In3GaSe4 (P3m1) by PBE+D3(BJ) -> cell volume per atom 28 Å³/atom
C15 MgZn2 (Fd-3m), -1% biaxial strain in the (001) plane by DFT (PBEsol) -> density of states N(E) averaged over approximately EF ± 0.2 eV 0.232 states/eV per atom, strain energy 1.840 meV per atom, average in-plane stress (tensile positive) -1.623 GPa
CoPdSi4 (I41/amd) by MACE-MPA-0 (machine-learned potential) -> polycrystalline shear modulus in the Voigt-Reuss-Hill approximation 19.27 GPa, VRH Young's modulus 55.51 GPa, second-order elastic constant C11 169.9 GPa, second-order elastic constant C12 163.3 GPa, second-order elastic constant C13 137.8 GPa, second-order elastic constant C33 183.7 GPa
GeZrCSn (Pmm2) by DFT (PBEsol) -> cell volume per atom 21 Å³/atom